In2Ga3AlSb6 (#156)
functional: r2SCAN
formation energy per atom: -0.22 eV/atom